Computed values

Formula & Space group & Case & Functional & Remark & Result \\
\hline
OH- and H-passivated Si(100)-(2×1) with one of each on every dimer and the OH groups lined up on a single side of the row & - & reaction Si-H* + aniline → Si-NHPh* + H2, at a gas pressure of 10 Pa, in a 1.18 nm² simulation cell & transition-state theory on optB88-vdW//r2SCAN+rVV10 & r2SCAN+rVV10 missed its lab check on sticking probabilities; with estimated vibrations & lg(r_net / s⁻¹) per site, competing pathways excluded, T = 150 °C -12.2; lg(r_net / s⁻¹) per site, competing pathways excluded, T = 250 °C -10.0; lg(r_net / s⁻¹) per site, competing pathways excluded, T = 350 °C -8.5; lg(r_net / s⁻¹) per site, competing pathways excluded, T = 450 °C -7.4 \\
a-Si3N4 slab terminated by NH2 (4.3 nm⁻²) and NH (4.3 nm⁻²) & - & acetylacetone (enol) adsorbed, slab cell with a surface area of 1.16 nm² & r2SCAN+rVV10 & one patch of a glass that a learned potential made; the slab has a lower form & dipole moment change per cell upon adsorption (positive end outward = positive) 0.23 e Å; zero-point correction to the adsorption energy, ΔE_ZPE 0.04 eV; entropy of adsorption in the harmonic approximation at 250 °C and 1 bar -177 J/(mol K) \\
amorphous indium gallium zinc oxide with an atomic ratio of In:Ga:Zn = 10:1:1 & - & O atom (bonded to 3 In and 1 Zn; 3.29 Å from the defect) at interstitial H (charge +1; as a hydroxyl; nearest metals In at 2.6 Å, In at 2.6 Å, Ga at 2.7 Å, In at 3.1 Å and Zn at 3.2 Å) & LAK on r2SCAN geometries & such values missed their lab check; a learned potential made the glass; the sign means little, as η is near 1 & ¹⁷O quadrupolar coupling constant C_Q 1.70 MHz \\
polar orthorhombic (Pca21) ZrO2 with Sc on 6.25% of the cation sites and compensating vacancies on 1.56% of the O sites & - & (111) film at +2% biaxial strain, one quasi-random Zr30Sc2O63 cell, lowest unconstrained path found for polarization reversal in 32 formula units & DFT-PBEsol & not checked against measurements & ΔE_sw (switching barrier) 12.0 meV per formula unit \\
molybdenum silicide MoSi2 & I4/mmm, No. 139 & isolated [001] wire in vacuum, 1.02 nm in diameter,, wire stoichiometry Mo16Si32, 48 atoms in the 1D unit cell, temperature 300 K, axial current flow & DFT-r2SCAN & not checked against measurements; the k-mesh may miscount a channel & conductance in the ballistic limit 5.04 G₀; specific ballistic conductance G_b/A 0.476 ×10¹⁵ S/m²; ballistic conductance per unit area normalised by its bulk value 3.97; σ/σ_bulk (same constant τ) 2.75 \\
amorphous In-Ga oxide (In:Ga = 1:1) & - & O atom (neighbours Ga at 1.84 Å (which has 4 O), In at 2.02 Å (3 O), In at 2.25 Å (5 O); 4.25 Å from the defect) at interstitial H (charge 0; as a hydroxyl; nearest metals Ga at 2.4 Å, Ga at 2.6 Å, In at 2.7 Å, In at 2.8 Å and Ga at 2.8 Å) & LAK on r2SCAN geometries & not checked against measurements; a learned potential made the glass; this form is never the stable one in HSE06 & ¹⁷O isotropic hyperfine coupling constant -43.1 MHz; oxygen-17 principal hyperfine parameter A of smallest magnitude -33.4 MHz; principal value of A(¹⁷O) with the second-largest magnitude -33.8 MHz; largest-magnitude principal component of the oxygen-17 hyperfine interaction -62.0 MHz \\
NO on amorphous Al2O3 with fluorine at 7.2 per nm² & - & adsorbed as the whole molecule, 0.90 per square nanometre & r2SCAN+rVV10 & one small patch, and a learned potential made the glass; the surface is metastable, as it has a lower form & Bader charge on the adsorbate (net, positive for electron loss) 0.00 e; vacuum energy level shift on adsorption -0.39 eV; size of the Hirshfeld-partitioned spin moment on the adsorbed species 0.93 μ_B \\
amorphous InGaZnO4 of low density (5.53 g/cm³) & - & O atom (bonded to 2 In and 2 Zn; 3.26 Å from the defect) at an O vacancy (charge 0; the missing O was bonded to 3 In; nearest metals In at 1.8 Å, In at 2.3 Å, In at 2.3 Å, Ga at 3.6 Å and Zn at 3.6 Å) & HSE06 on r2SCAN geometries & such values missed their lab check; a learned potential made the glass & ¹⁷O quadrupolar coupling constant C_Q -2.07 MHz \\
polar orthorhombic (Pca21) HfO2 with Sr on 6.25% of the cation sites and compensating vacancies on 3.12% of the O sites, with the dopants filling adjacent cation planes in turn, normal to the polar phase's c axis & - & stress-free, Hf30Sr2O62 cell, single domain, axis 1 the long one and 3 along the polarization as counted from fluorite & r2SCAN+rVV10 & - & clamped-ion piezoelectric coefficient e33 0.51 C/m²; e33 (internal-strain contribution) -1.95 C/m²; clamped-ion component C33 of the elastic tensor 426 GPa \\
the second transition state in the aqueous cleavage of the Si-C bond of Si(OH)3-CH2SiH3 (a cluster model of SiC or SiCO) by F⁻ & - & 3 further explicit waters, etchant at 1 mol/L, associative path; at this point: Si-C breaks and H transfer & ωB97M-V/SMD//B3LYP-D4 & - & Si-C Wiberg bond order (bond to the leaving group) 0.15; q_IAO(central Si) 1.94 e; leaving C atom charge (IAO) -1.23 e \\
interstitial H in amorphous In-Zn oxide (In:Zn = 1:5) & - & 150-atom sample no. 4 & HSE06 (relaxed in HSE06) + transition-state theory with r2SCAN prefactors & a learned potential made the glass; the activation energy is too high, to judge by measurements & log10 D (cm²/s) at 100 °C, q = +1 -15.9; log10 D (cm²/s) at 200 °C, q = +1 -13.1; log10 D (cm²/s) at 300 °C, q = +1 -11.3; log10 D (cm²/s) at 400 °C, q = +1 -10.1 \\
hydrogenated amorphous SiCN with 39 atomic percent hydrogen (simulated as Si36N22C28H54) & - & reaction Si-CH3 + HBr → Si-Br + CH4 of one molecule with one Si-CH3 bond, attack at the Si of one SiN1C3 unit, 1.87 Å bond picked for low saddle-point energy, leaving C attached to 3 H and 1 Si at 111°, 111° and 112° to this bond & r2SCAN on r2SCAN+rVV10 geometries & the same calculation in r2SCAN+rVV10 missed its lab check on reaction energies; the glass is a bond-switching model & E_products − E_reactants (free molecule and empty glass as reactants, byproduct removed to the gas phase) -1.30 eV \\
diamond (C) & - & chlorine on a lattice site, charge +1, spin 1, about C2v symmetry, nucleus: C with 4 C at 1.52 to 1.54 Å, 3.65 Å from the atom with the most spin, mean of 4 alike & DFT-HSE06 & - & ¹³C hyperfine tensor eigenvalue with the smallest absolute value 6.56 MHz; intermediate-magnitude principal value of the ¹³C hyperfine tensor 6.70 MHz; ¹³C hyperfine tensor eigenvalue with the largest absolute value 8.90 MHz; part of the ¹³C hyperfine constant a_iso due to core-electron spin polarization -0.52 MHz \\
gas-phase dissociative ionization e⁻ + SnH3Ph → SnH3⁺ + Ph + 2 e⁻ & - & - & ωB97M-V//ωB97X-D3(BJ) & not checked against measurements & minimum energy thermochemically required for the reaction at 0 K 10.87 eV \\
decomposition of surface-bound Co(CO)2(NO) to surface-bound Co(CO)2 and NO on silicon-terminated CoSi2(111) & - & - & harmonic transition-state theory on r2SCAN+rVV10//rev-vdW-DF2 & the same calculation in rev-vdW-DF2 missed its lab check on barriers; only an estimate, as no saddle converged; a reactant or product has no intact minimum & common logarithm of the rate constant of the back reaction in s⁻¹ per site, at 300 °C and unit coverages 3.7 \\
Cu & Fm-3m, No. 225 & O adatom on the (111) surface, stepped (332) slab, no reconstruction, step type: B (close-packed, triangular microfacet), terrace width: 11.7 Å, coverage: 1 O per 7.6 Å of step, site: step, Cu coordination: 1 edge + 1 terrace + 2 foot & DFT-PBEsol & - & height h above the ideal (unrelaxed) step edge -0.73 Å; lateral position relative to the bulk-terminated step edge (lower-terrace side positive) 1.62 Å; closest O-Cu contact 1.90 Å \\
Si-O bond breaking by HF2⁻(aq) in SiO2 modeled as a Si(OSiH3)F2-OSiH3 cluster & - & 1 M etchant, 3 more waters treated explicitly, associative channel & B3LYP-D4/C-PCM & this method missed its lab check & free energy difference at 25 °C between the two points that fix the ωB97M-V barrier (upper minus lower) 50.5 kJ/mol \\
B4 ZnO & - & pair made of a nitrogen dopant on an oxygen site and a nitrogen dopant on an oxygen site, charge -1, spin 1/2, about Cs symmetry, nucleus: O with 4 Zn at 1.97 to 2.00 Å, 3.25 Å from the atom with the most spin, mean of 2 alike & DFT-HSE06 & - & PAW-sphere p spin population of the atom 0.013 electrons \\
the Σ9 (110) twist grain boundary in fcc Rh & - & - & DFT-r2SCAN & this method missed its lab check & GBE 1.677 J m-2; interface excess volume per area 0.33 Å \\
wet-etch reaction in which aqueous F⁻ breaks the Ge-H bond of a GeH2(SiH3)-H cluster modeling SiGe & - & 3 more waters included explicitly, 1 mol dm⁻³ etchant, proceeds directly with no adduct & ωB97M-V/SMD//B3LYP-D4 & this method missed its lab check; the change with temperature is unreliable; ωB97M-V's barriers for Ge and SiGe are far above those from measured etch rates & effective activation Gibbs energy at 80 °C (maximum rise above the lowest preceding minimum, reactants included) 188.6 kJ/mol; common logarithm of the transition-state theory (TST) rate per bond per second in 1 molar etchant at 80 °C -15.0 \\
elementary step CCCC(ads) → CCC(ads) + C(ads) on tetragonal WSi2(112) with Si termination & - & - & harmonic transition-state theory on optB88-vdW//rev-vdW-DF2 & the same calculation in rev-vdW-DF2 missed its lab check on barriers; the surface itself rearranges; the barrier may be too low, as DFT didn't follow the whole path; the barrier may be far too high, as the path may not begin at the reactant's lowest pose & log10(k_1/s⁻¹), forward step, T = 200 °C -1.6; log10(k_1/s⁻¹), forward step, T = 300 °C 1.1; log10(k_1/s⁻¹), forward step, T = 400 °C 3.1; common logarithm of the rate constant of the back reaction in s⁻¹ per site, at 300 °C and unit coverages 1.5 \\
bare TiN(100) slab & - & reaction Mo(PhEt)2 → C16H19Mo* + H* (by C-H scission, on the surface's metal atoms; Mo(PhEt)2 = bis(ethylbenzene)molybdenum) at a full inhibitor layer of bis(dimethylamino)dimethylsilane (bound by SiMe2(NMe2)2 → SiC4H12N* + C2H6N*; 1.1 per nm²), less one molecule per cell,, at a gas pressure of 10 Pa, in a 1.78 nm² simulation cell & transition-state theory on r2SCAN+rVV10 & not checked against measurements; from a constrained structure, not a true saddle; with estimated vibrations & log10 of the attempt frequency for reaction from the adsorbed state in s⁻¹ at 250 °C 13.1; log k (base 10, k in s⁻¹) for the surface reaction from the adsorbed state at 250 °C 3.7 \\
amorphous SiO2 slab bearing 4.1 OH per square nanometer of surface & - & band of the Si-O stretch of OH bonded to Si (mixed with the motion of the slab's own bonds; the lower in wavenumber of 2 such; one mode per cell) at the reacting site before the step O-H* + Si2Cl6 → O-Si(SiCl3)Cl2* + HCl (SiCl3 = trichlorosilyl), A_cell = 1.5 nm² & DFT-PBEsol & such values missed their lab check in r2SCAN+rVV10; one small patch, and a learned potential made the glass; less sure, as it couples to atoms that were held & ω_harm 899 1/cm \\
bare Mo(110) versus amorphous SiO2 with 4.1 OH per nm² & - & initial uptake of trimethylindium after the inhibitor (dimethylamino)trimethylsilane (100 Pa; a layer with a one-molecule gap in each cell wherever it stays), precursor at 10 Pa & transition-state theory on rev-vdW-DF2//r2SCAN+rVV10 (no better than guessing on published processes) & this method missed its lab check on sticking probabilities; first steps on ideal surfaces, not a film's selectivity; one patch of a glass that a learned potential made; the slab has a lower form; this approach missed its lab check on selectivity; uptake on Mo(110) may be too high; uptake on SiO2 may be too high & orders of magnitude by which uptake on Mo(110) is faster than on SiO2 at 150 °C 8.4; orders of magnitude by which uptake on Mo(110) is faster than on SiO2 at 250 °C 8.0 \\
monoclinic HfO2 & P21/c & C on O's site next to C on O's site, charge -1, spin 1/2, on the O site with 4 Hf at a mean 2.20 Å and the O site with 3 Hf at a mean 2.08 Å, about C1 symmetry, nucleus: Hf with 6 O at 2.10 to 2.20 Å and 1 C at 2.35 Å, 2.93 Å from the atom with the most spin & DFT-HSE06 & hardly checked against measurements for such a metal; the orbital term is left out, and may be large; the isotropic part lacks core polarization & ¹⁷⁷Hf HFC principal value A_ii (lowest in magnitude) 69.4 MHz; principal component of A(¹⁷⁷Hf) with the second-largest magnitude 71.0 MHz; largest-magnitude principal value of the ¹⁷⁷Hf hyperfine tensor 88.3 MHz \\
cubic In2O3 & - & carbon dopant on an oxygen site, q = +4, off-site relaxation to a geometry resembling C_i + neighboring vacancy & DFT-PBEsol & rough, as an atom is too loosely held to be harmonic & radial force constant for the shortest C–O contact (counting O atoms neighbouring C or its unrelaxed site) 41.4 eV/Å²; k_stretch(C–O) for the 2nd nearest O neighbouring C or its starting site 35.2 eV/Å²; radial force constant for the shortest C–In contact (counting In atoms neighbouring C or its unrelaxed site) 7.9 eV/Å²; k_stretch(C–In) for the 2nd nearest In neighbouring C or its starting site 4.7 eV/Å²; C–In stretching force constant for the 3rd nearest In among the neighbors of C and of its initial site 3.1 eV/Å²; longitudinal spring constant between carbon and its 4th nearest indium atom among the neighbors of its relaxed and initial positions -0.1 eV/Å² \\
Mo(110) (clean surface) & - & reaction Mo(NtBu)2(NMe2)2 → Mo(NtBu)(NMe2)2* + NtBu* (Mo(NtBu)2(NMe2)2 = bis(tert-butylimido)bis(dimethylamido)molybdenum) at a full inhibitor layer of aniline (bound by aniline → C6H6N* + ½ H2; 2.6 per nm²), less one molecule per cell,, slab cell with a surface area of 1.54 nm² & rev-vdW-DF2//r2SCAN+rVV10 & not checked against measurements & apparent activation energy relative to the separated reactants 0.87 eV; activation barrier from the adsorbed state 1.78 eV; increase in TS energy caused by the inhibitor, relative to the uninhibited surface, each at its best site 5.08 eV; reaction energy from the separated reactants to the adsorbed products 0.76 eV \\
monoclinic ZrO2 & P21/c, No. 14 & silicon dopant on an oxygen site, Wyckoff position 4e, coordinated by 3 Zr and 1 O at an average distance of 2.21 Å & DFT-HSE06 & - & highest stable charge q 6 e \\
zincblende SiGe & - & pair made of a fluorine interstitial and a germanium-site vacancy, an ordered alloy, charge -1, spin 1, about Cs symmetry, nucleus: Si with 4 Ge at 2.40 to 2.42 Å, 2.42 Å from the atom with the most spin, mean of 2 alike, the lower in isotropic coupling's size of 2 such & r2SCAN on HSE06 geometries & - & N↑ − N↓ in the atom's Voronoi cell 0.051 electrons \\
diffusion of the Mo vacancy along the coincidence interface of tetragonal MoSi2(110) with Ta-terminated WC-type TaN(0001) & - & 4:9 heterointerface supercell, azimuthal angle 0.1°, misfit strain of 2.8% and 2.5% accommodated in TaN & DFT-r2SCAN & this method missed its lab check; an idealized interface & segregation energy referenced to the identical defect in bulk MoSi2 (negative values favor segregation) -2.39 eV \\
vitreous HfSiO4 & - & one He atom & transition-state theory on r2SCAN+rVV10 & not checked against measurements; a learned potential made the glass; uncertain by an order of magnitude or more; a real film may be far more permeable & log10 of the permeability coefficient in mol/(m·s·Pa) at infinite dilution and 25 °C, median over 5 simulation cells -21.7; log10 of the permeability coefficient in mol/(m·s·Pa) at infinite dilution and 200 °C, median over 5 simulation cells -18.6; log10 of the permeability coefficient in mol/(m·s·Pa) at infinite dilution and 400 °C, median over 5 simulation cells -17.0; log10 of the permeability coefficient in mol/(m·s·Pa) at infinite dilution and 900 °C, median over 5 simulation cells -15.3 \\
amorphous Ga-Zn-O with Ga:Zn = 5:1 & - & O atom (bonded to 3 Ga; 2.89 Å from the defect) at an O vacancy holding two H (charge +2; as one H on metal and a hydroxyl; the missing O was bonded to 3 Ga; nearest metals Ga at 1.8 Å, Ga at 1.9 Å, Ga at 2.2 Å, Ga at 3.4 Å and Ga at 3.7 Å) & DFT-r2SCAN & such values missed their lab check; a learned potential made the glass & ¹⁷O quadrupolar coupling constant C_Q 4.37 MHz; electric field gradient asymmetry parameter 0.33 \\